Simulation summary

Compound & Symmetry & Method & Modulus of rigidity (G) [GPa] & Young's modulus E [GPa] \\
\hline
CsLaO$_2$ & R$\bar{3}$m & r2SCAN+rVV10 & 35 & 91 \\
C$_3$Mg$_2$N$_7$Sc$_2$Zr$_6$ & Cmmm & r²SCAN & 172 & 411 \\
Ba$_2$IrNaO$_6$ & Fm$\bar{3}$m & r²SCAN & 45 & 115 \\
Cu$_{16}$O$_{24}$Sr$_7$Zn & P1 & r²SCAN & 47 & 123 \\
Al$_4$CuGa$_3$N$_{24}$TaV$_5$Zn$_{10}$ & P1 & r²SCAN & 78 & 204 \\
AlGe$_3$O$_{14}$ThY$_3$ & R$\bar{3}$m & r²SCAN & 113 & 288 \\
Ba$_4$O$_{11}$Zr$_4$ & P4/mmm & r²SCAN & 86 & 216 \\
C$_{11}$Ta$_5$Tm$_6$ & C2/m & r²SCAN & 161 & 387 \\
O$_2$RbSc & R$\bar{3}$m & r²SCAN & 65 & 162 \\
AgAuRh$_2$Ti$_3$ & Cmmm & r²SCAN & 55 & 148 \\
CoNiSi2 & Pmn21 & r²SCAN & 92 & 238 \\
AlLiMg$_4$O$_{10}$V$_4$ & C2/m & r2SCAN+U & 119 & 290 \\
Cu$_3$O$_8$Ta$_2$ & P$\bar{1}$ & r2SCAN+U+rVV10 & 60 & 156 \\
CsDyZnSe3 & Cmcm & r2SCAN+rVV10 & 20 & 48 \\
C$_6$In$_2$Nb$_7$ & R$\bar{3}$m & r²SCAN & 126 & 317 \\
CaO$_4$Sb$_2$ & P4$_2$/mbc & r²SCAN & 14.6 & 39.1 \\